[r²SCAN] amorphous InGaZnO4 generated with a cooling rate of 270 K/ps, In atom (bonded to 4 O; to 5 O without the defect; 2.54 Å from the defect) at interstitial H (charge -1; as H on metal; nearest metals Ga at 1.6 Å, Ga at 2.3 Å, In at 2.5 Å, Ga at 3.0 Å and Ga at 3.2 Å) (remark: such values missed their lab check, which had only other elements; a learned potential made the glass; usually not the lowest form at this charge): ¹¹⁵In NMR quadrupolar coupling parameter C_Q = 204 MHz, η_Q = 0.76
[r2SCAN-D4/SMD//B3LYP-D4] Si-O bond breaking by aqueous HF/H3PO4 etchant in the Si(CH3)3-OSiH3 cluster model of low-k carbon-doped oxide, extra explicit H2O: 3, etchant: 1 mol/L, preassociated, pathway: direct, no adduct (remark: this method missed its lab check): activation free energy at 25 °C (largest rise from the reactants or any earlier minimum) = 93.8 kJ/mol, base-10 logarithm of the per-bond Eyring rate in s⁻¹ at 25 °C and a pre-associated etchant concentration of 1 mol L⁻¹ = -3.6